When Zn substituting for one Ni atom at a depth of 1.7 Å in Ni/Si-terminated NiSi(111) (unit cell with b < a < c) is calculated with BEEF-vdW on rescaled rev-vdW-DF2 geometries (remark: the same calculation in rev-vdW-DF2 missed its lab check on pure metals; metastable, as the impurity lies lower away from the site), the substitution energy (Zn taken from solid Zn, Ni returned to ferromagnetic solid Ni) is 1.69 eV and the segregation energy (from the like site 4.0 Å deep, negative if this site is favored) is -0.32 eV.
We ran PBEsol on Li2PdGa (F-43m) and found that its lattice constant a is 6.0109 Å.